| crystal | symmetry | case | functional | remark | result |
|---|---|---|---|---|---|
| zinc-blende GeSi | F-43m | interstitial Zn, ordered model, neutral | r2SCAN + T-matrix | not checked against measurements; the real, disordered material conducts heat much less well | resonance frequency for phonon scattering 2.2 THz |
| bare Ru(0001) | - | reaction SiH3(NiPr2) → SiH2(NiPr2)* + H* (SiH3(NiPr2) = (diisopropylamino)silane) at a full inhibitor layer of aniline (bound by aniline → C6H6N* + ½ H2; 1.9 per nm²), less one molecule per cell,, 1.57 nm² cell | rev-vdW-DF2//r2SCAN+rVV10 | not checked against measurements; other bonds change too | final-state energy with products adsorbed, relative to reactants at infinite separation -3.99 eV |
| gas-phase dissociation 4-MeC6H4NH2 → C7H7 (SMILES Cc1cc[c]cc1) + NH2 | - | parent molecule: 4-methylaniline | B2GP-PLYP-D3(BJ)//ωB97X-D3(BJ) | not checked against measurements | energy required to break the bond at T = 0 K 4.44 eV |
| indium zinc oxide (amorphous, 5 In per 1 Zn) | - | O atom (bonded to 3 In and 1 Zn; 2.83 Å from the defect) at an O vacancy (charge +2; the missing O was bonded to 4 In; nearest metals In at 2.3 Å, In at 2.5 Å, In at 2.6 Å, In at 2.7 Å and Zn at 3.2 Å) | HSE06 on r2SCAN geometries | such values missed their lab check; a learned potential made the glass; the sign means little, as η is near 1 | ¹⁷O QCC (C_Q) 2.90 MHz |
| InGaZnO<sub>4</sub> with an amorphous structure | - | O atom (bonded to 2 Ga and 1 Zn; 2.41 Å from the defect) at interstitial H (charge -1; as H on metal; nearest metals Ga at 1.8 Å, In at 2.0 Å, Zn at 2.3 Å, Ga at 2.9 Å and In at 3.2 Å) | HSE06 on r2SCAN geometries | such values missed their lab check; a learned potential made the glass; usually not the lowest form at this charge; includes a lasting rearrangement of the glass | ¹⁷O QCC (C_Q) 6.12 MHz |
| gaseous FeOBr2 | - | name: dibromooxoiron | PBE0-D3(BJ)//ωB97X-D3(BJ) | - | ΔE<sub>elec</sub>(triplet − quintet) 0.26 eV |
| hydrogen-occupied oxygen vacancy (one H) in a-In-Ga-Zn-O, metal atomic ratio In:Ga:Zn = 2:1:2 | - | charge -1, with H bonded to Zn at 1.61 Å, Ga at 1.84 Å, and 2.48 Å from the nearest O | DFT-r2SCAN | a learned potential made the glass; this method's wavenumbers just missed their lab check | harmonic ν<sub>max</sub> of H 1641 cm^-1; q<sub>Bader</sub>(H) -0.46 e |
| SiH2(NHtBu)2 adsorbed on α-cristobalite SiO2(101) with 4.9 single silanols per nm² | - | coverage 0.61 per nm², intact | r2SCAN+rVV10 | - | min. d(H···N), H-bond with surface O-H as the donor 1.72 Å; largest change in Si-N bond length on adsorption 0.038 Å; largest change in C-N bond length on adsorption 0.026 Å; largest change in Si-H bond length on adsorption -0.018 Å |
| gas-phase reaction Si(nPr)(OMe)3 + NH3 → Si(nPr)(NH2)(OMe)2 + MeOH | - | - | r2SCAN-D4//PBE0-D3(BJ) | not checked against measurements | reaction enthalpy at 298 K 49.3 kJ mol⁻¹ |
| solid C4H9F3Si (SMILES C[Si](C)(C)C(F)(F)F) | - | molecular crystal, space group P21/m, 2 formula units per primitive cell | rev-vdW-DF2 | this method missed its lab check on differences between like compounds; this functional's sublimation energies depend on the pseudopotentials | static-lattice sublimation energy 55.3 kJ mol⁻¹; molar sublimation enthalpy Δ_subH_m(298 K) 50.2 kJ mol⁻¹; negative of the intermolecular contribution to the lattice energy (−U<sub>inter</sub>) 56.1 kJ mol⁻¹; intramolecular energy change on going from the crystal conformation to the relaxed gas-phase conformation -0.8 kJ mol⁻¹ |
| gas-phase reaction Ru(CO)4(NCMe) → Ru(CO)3(NCMe) + CO | - | NCMe: acetonitrile | a collision-limit estimate on CCSD(T)//PBE0-D3(BJ) | not checked against measurements | log₁₀ of the upper-bound high-pressure-limit rate coefficient in s⁻¹ at 200 °C 7.3; log₁₀ of the upper-bound high-pressure-limit rate coefficient in s⁻¹ at 300 °C 9.3; log₁₀ of the upper-bound high-pressure-limit rate coefficient in s⁻¹ at 400 °C 10.6 |
| rhombohedral Sb<sub>2</sub>Te<sub>3</sub> | R-3m | point defect Cr<sub>i</sub>, in the growth that favours it most, with chemical potentials relative to the elements of -0.82 eV for Cr | r2SCAN+rVV10 with HSE06 band edges | an unsure finite-size correction; a lower state may be missing; the defect may not keep this charge in a larger cell; not checked against measurements | formation energy in the +4 charge state with the Fermi level at the valence band maximum 1.84 eV; formation energy in the +3 charge state with the Fermi level at the valence band maximum 1.42 eV; formation energy in the +2 charge state with the Fermi level at the valence band maximum 1.21 eV |
| Ni atom inserted into amorphous Si<sub>3</sub>N<sub>4</sub> | - | charge +2, Fermi level at mid-gap, mean over cells' lowest sites | r2SCAN+rVV10 on r2SCAN geometries | not checked against measurements; a learned potential made the glass; the guest binds to a flaw of the glass in some cells | insertion energy relative to bulk Ni 2.43 eV; E<sub>sol</sub> (ref. free Ni atom) -2.42 eV |
| wurtzite GaN | P6<sub>3</sub>mc | V<sub>Ga</sub>-B<sub>Ga</sub> associate, charge 0, spin 3/2, about C1 symmetry, nucleus: N with 3 Ga at 1.92 to 1.94 Å, 3.91 Å from the atom with the most spin | r2SCAN on HSE06 geometries | - | ¹⁴N quadrupole coupling constant e²qQ/h 3.51 MHz; spin density integrated over the atom's Voronoi cell 0.756 electrons |
| neutral Zn atom interacting with a neutral Sb atom in vacuum | - | lowest electronic state found, relative to the separate atoms | scalar-relativistic r2SCAN | not checked against measurements | interatomic potential energy U(r) at r = 1.3 Å 42.54 eV; interatomic potential energy U(r) at r = 1.4 Å 27.56 eV; interatomic potential energy U(r) at r = 1.5 Å 17.90 eV; interatomic potential energy U(r) at r = 1.6 Å 11.56 eV; interatomic potential energy U(r) at r = 1.8 Å 4.575 eV; interatomic potential energy U(r) at r = 2 Å 1.550 eV |
| neutral Na atom interacting with a neutral Tl atom in vacuum | - | lowest electronic state found, head-on collision, by centre-of-mass energy | scalar-relativistic r2SCAN | not checked against measurements; lacks spin-orbit coupling, which matters here | distance of closest approach r<sub>0</sub> at E = 1 eV 2.180 Å; distance of closest approach r<sub>0</sub> at E = 3 eV 1.941 Å; distance of closest approach r<sub>0</sub> at E = 10 eV 1.613 Å; distance of closest approach r<sub>0</sub> at E = 30 eV 1.324 Å; distance of closest approach r<sub>0</sub> at E = 100 eV 1.038 Å |